DFT results

In$_2$GaO$_4$ (Fd$\bar{3}$m, #227) by r2SCAN+rVV10 → absolute reflectance anisotropy between polarizations at 633 nm 0 points, ⟨ε$_2$^inter⟩ (λ = 800–2500 nm) 1.3, ⟨σ$_{abs}$⟩/V over the 700–1350 nm band for a small sphere in H₂O 38.5 μm² per μm³, ⟨σ$_{abs}$⟩/V over the 400–700 nm band for a small sphere in H₂O 14.2 μm² per μm³
La3B15H2 (I4/mmm) by r²SCAN → absolute reflectance anisotropy between polarizations at 633 nm 4 points, ⟨ε$_2$^inter⟩ (λ = 800–2500 nm) 15.4, ⟨σ$_{abs}$⟩/V over the 700–1350 nm band for a small sphere in H₂O 22.6 μm² per μm³, ⟨σ$_{abs}$⟩/V over the 400–700 nm band for a small sphere in H₂O 14.5 μm² per μm³